Compound, Case, Method, Remark, Smallest bond length d(Si–O) [Å], Longest Si–O bond length [Å], Si-N bond distance [Å]
NH2-terminated α-cristobalite SiO2(101) (4.9 NH2/nm²), surface Si atom (bonded to 3 O and N; 1.5 Å below the surface's top heavy atom; one of 4 alike), r²SCAN+rVV10, "one of several forms of this termination; the surface is metastable, as it has a lower form", 1.62, 1.63, 1.71